formula	space group	system	functional	remark	isotropic ⁶⁷Zn hyperfine coupling a [MHz]	axial ⁶⁷Zn hyperfine coupling b (A∥ = a + 2b) [MHz]
wurtzite zinc monoxide	#186	Sn-for-Zn substitution, charge +1, spin 1/2, about C3v symmetry, nucleus: Zn with 4 O at 1.94 to 2.04 Å, 3.32 Å from the atom with the most spin, mean of 6 alike	PBEsol on HSE06 geometries	probably depends on the cell's size; the isotropic part lacks core polarization	15.0	0.18
monoclinic indium gallium zinc oxide (InGaZnO4)	#10	Ir-for-Ga substitution, Ga and Zn ordered in rows, charge +3, spin 1/2, about Cs symmetry, nucleus: Zn with 4 O at 1.92 to 2.22 Å, 3.46 Å from the atom with the most spin, mean of 2 alike	DD-PBE0 on HSE06 geometries	the isotropic part lacks core polarization	-1.14	0.10
diamond cubic Si	Fd-3m	Zn on Si's site next to interstitial Fe, charge 0, spin 2, about Cs symmetry, nucleus: Zn with 4 Si at 2.29 to 2.48 Å and 1 Fe at 2.41 Å, part of the defect, 2.41 Å from the atom with the most spin	DD-PBE0 on HSE06 geometries	the isotropic part lacks core polarization	-2.48	-0.98